formula & system & theory & remark & ¹⁷O Fermi contact term [MHz] & principal ¹⁷O hyperfine coupling constant of smallest magnitude [MHz] & principal value of A(¹⁷O) with the second-largest magnitude [MHz] & largest-magnitude ¹⁷O A-tensor principal component [MHz] \\
\hline
InGaZnO4 (amorphous, low density, 5.24 g/cm³) & O atom (neighbours Ga at 1.87 Å (which has 3 O), In at 2.12 Å (4 O), In at 2.16 Å (4 O); 1.98 Å from the defect) at an O vacancy (charge +1; the missing O was bonded to 1 In, 1 Ga and 1 Zn; nearest metals Ga at 1.5 Å, Zn at 2.0 Å, In at 2.4 Å, Zn at 3.0 Å and In at 3.6 Å) & r2SCAN & not checked against measurements; a learned potential made the glass; this form is never the stable one in HSE06 & -54.1 & -41.9 & -42.3 & -78.3 \\